DFT results

| compound | symmetry | theory | net spin moment [μ_B/atom] |
|---|---|---|---|
| KBeH3 | Pm-3m | r2SCAN | 0.0 |